Calculated properties

Calculations on KSnSb [P63mc] with HSE06 + spin-orbit coupling yield a undoped conductivity over relaxation time (300 K) of 9.6e-06 ×10¹⁸ per Ω m s, a undoped conductivity over relaxation time (600 K) of 0.013 ×10¹⁸ per Ω m s and a undoped conductivity over relaxation time (900 K) of 0.19 ×10¹⁸ per Ω m s.